Calculated properties

According to DFT-r2SCAN, the 96 O atoms in low-density amorphous structure of InGaZnO4 at 5.24 grams per cubic centimetre (quenched, defect-free, sample ID 8) (remark: not checked against measurements; a learned potential made the glass) has a mean initial-state O 1s binding-energy shift (of the 4 bonded to 3 In, relative to the mean of all) of -0.28 eV, a mean initial-state O 1s binding-energy shift (of the 4 bonded to 3 In and 1 Ga, relative to the mean of all) of 0.24 eV, a mean initial-state O 1s binding-energy shift (of the 3 bonded to 4 In, relative to the mean of all) of 0.22 eV, a mean initial-state O 1s binding-energy shift (of the 8 bonded to 1 In and 2 Ga, relative to the mean of all) of 0.19 eV, a mean initial-state O 1s binding-energy shift (of the 17 bonded to 1 In, 1 Ga and 1 Zn, relative to the mean of all) of -0.09 eV and a mean initial-state O 1s binding-energy shift (of the 3 bonded to 1 In, 1 Ga and 2 Zn, relative to the mean of all) of 0.32 eV.
At the DFT-r2SCAN level, the 12 O atoms (those within 4 Å of the defect) at an O vacancy (charge 0; the missing O was bonded to 2 In and 2 Ga; nearest metals Ga at 1.5 Å, Ga at 1.9 Å, In at 2.4 Å, In at 2.5 Å and Zn at 3.5 Å) in a-In–Ga–Zn–O with cation ratio In:Ga:Zn = 4:2:3 (remark: not checked against measurements; a learned potential made the glass; it may ionize in a larger cell) shows a mean initial-state O 1s binding-energy shift (relative to the same atoms without the defect) of 0.04 eV.
According to DFT-r2SCAN, the 12 O atoms (those within 4 Å of the defect) at an O vacancy (charge +2; the missing O was bonded to 2 Ga and 1 Zn; nearest metals Ga at 1.7 Å, Zn at 1.9 Å, Ga at 1.9 Å, Zn at 3.3 Å and In at 3.3 Å) in amorphous In-Ga-Zn oxide (In:Ga:Zn = 1:1:2) (remark: not checked against measurements; a learned potential made the glass; the structure isn't a minimum in HSE06; includes a lasting rearrangement of the glass; without the cell's charged background, about 0.2 eV higher per unit of positive charge) has a mean initial-state O 1s binding-energy shift (relative to the same atoms without the defect) of 0.38 eV.
According to DFT-r2SCAN, the 13 non-hydroxyl O atoms (those within 4 Å of the defect) at interstitial H (charge +1; as a hydroxyl; nearest metals Ga at 2.4 Å, In at 2.7 Å, In at 2.7 Å, Ga at 3.0 Å and Zn at 3.3 Å) in a-In–Ga–Zn–O with cation ratio In:Ga:Zn = 1:3:2 (remark: not checked against measurements; a learned potential made the glass; without the cell's charged background, about 0.2 eV higher per unit of positive charge) has a mean initial-state O 1s binding-energy shift (relative to the same atoms without the defect) of 0.21 eV.
According to DFT-r2SCAN, the 10 non-hydroxyl O atoms (those within 4 Å of the defect) at interstitial H (charge -1; as a hydroxyl; nearest metals Ga at 2.6 Å, In at 2.7 Å, In at 2.8 Å, In at 2.9 Å and Zn at 2.9 Å) in amorphous In-Ga-Zn oxide (In:Ga:Zn = 1:4:1) (remark: not checked against measurements; a learned potential made the glass; metals trap two of the electrons, and in HSE06 such forms are almost never as stable as charge +1; includes a lasting rearrangement of the glass; without the cell's charged background, about 0.2 eV higher per unit of positive charge) has a mean initial-state O 1s binding-energy shift (relative to the same atoms without the defect) of -0.20 eV.